| Compound | Space group | Case | Method | Remark | Result | lab value |
|---|---|---|---|---|---|---|
| Fe5NiGa2 | I4/mmm | - | HSE06 | - | net spin moment 1.90 μB/atom | - |
| GaPbIO6 | P312 | +0.5% biaxial strain in the (0001) plane | r²SCAN | - | E(ε) − E(0) 0.568 meV atom⁻¹; ⟨σ∥⟩ (tension positive) 1.304 GPa | - |
| CsYIn2Br6 | R3 | - | WC | - | conduction-band effective mass 1.92 m0 | - |
| TiSn3S6Se2 | C2/m | - | PET-OMat-S (machine-learned potential) | - | formation enthalpy -0.54 eV per atom | - |
| SrHgSi | P6_3/mmc | +0.8% uniaxial deformation along [0001] | LDA | without LO-TO splitting | highest-frequency Γ mode without LO–TO splitting 303 1/cm | - |
| MgTiAuPd | F-43m | - | rVV10 | - | computed Eg 0.00 eV | - |
| TiSn3S5Se3 | P3m1 | - | rVV10 | - | unit-cell parameter a 3.736 Å; cell length c 23.85 Å; crystal density 4.615 g/cm3; mean nearest-neighbour distance 2.628 Å | - |
| CaY2SnO6 | R3 | +1.5% (10-10) biaxial strain | GW (G₀W₀@PBE) | - | computed Eg 5.12 eV | - |
| In2GaNAs2 | Imm2 | - | r²SCAN | - | near-Fermi-level density of states (DOS, window half-width ≈ 0.2 eV) 0.066 states/eV per atom | - |
| SrAu2P | I-4m2 | - | r2SCAN+rVV10 | - | computed Eg 0.00 eV | - |
| NaRhF6 | R-3 | -1.6% (0001) biaxial strain | PBEsol | - | near-Fermi-level density of states (DOS, window half-width ≈ 0.2 eV) 0.908 states/eV per atom; spin polarisation in the vicinity of the Fermi level -100 %; largest atomic spin magnetic moment 1.032 μB; E(ε) − E(0) 0.056 meV atom⁻¹; ⟨σ∥⟩ (tension positive) -0.109 GPa | - |
| HfWPt4 | Pmmm | - | PBEsol | - | Debye temperature (elastic) 316.9 K | - |
| AgBC4P2N2 | Cmm2 | - | PBEsol | doubtful: the cell and its end members may not have kept one structure | alloy formation enthalpy from the P-43m parent compounds AgBC4N4 and AgBC4P4 -33.81 meV atom⁻¹ | - |
| WAlO4 | Cmmm | - | r²SCAN | - | maximum distance from Al to its first-shell neighbors 1.895 Å | - |
| MgGeS3 | R-3 | - | HSE06 | - | crystal density 3.397 g/cm3; mean nearest-neighbour distance 2.407 Å; unit-cell parameter a 6.171 Å; cell length c 17.17 Å; average nearest-neighbor distance at the 4-coordinate S site 2.495 Å | - |
| Pb3SiO6 | R-3 | - | r²SCAN | without LO-TO splitting | highest-frequency Γ mode without LO–TO splitting 704 1/cm | - |
| Cu2MoBr6 | R-3 | -2.4% (0001) biaxial strain | PBEsol+SOC | - | near-Fermi-level density of states (DOS, window half-width ≈ 0.2 eV) 0.471 states/eV per atom; largest atomic spin magnetic moment 1.786 μB; largest orbital moment magnitude on any atom 0.060 μB | - |
| AlB2 | P6/mmm | - | PET-OMAD-S (machine-learned potential) | - | GH 104.8 GPa; aggregate Young's modulus Y (VRH) 264.6 GPa; C11 564.4 GPa; C12 97.27 GPa; C13 -0.44 GPa; C33 394.0 GPa | Young's modulus = 500 GPa (single crystal, platelets, tensile, in platelet plane) |
| MoTaC2 | P63/mmc | - | PET-OMat-S (machine-learned potential) | - | volume per atom 11.0 Å3/atom | - |
| In2Al3As2Sb3 | R3m | -4.5% biaxial strain in the (0001) plane, other dimensions held | GW (G₀W₀@r2SCAN) | - | computed lowest direct band-gap energy E_dir 1.495 eV | - |
| Al3P2Sb | P-4m2 | - | PBEsol | - | formation enthalpy -0.37 eV per atom | - |
| LuScS2BrCl | Pmm2 | - | HSE06+D3 | without LO-TO splitting | highest-frequency Γ mode without LO–TO splitting 338 1/cm | - |
| Ag2CuIn | Pmmm | - | PET-OMat-S (machine-learned potential) | doubtful | lowest zone-centre optic mode frequency (negative when imaginary) 66.96 1/cm | - |
| Rb2LiAlF6 | Fm-3m | - | LDA | - | volume per atom 12.3 Å3/atom | - |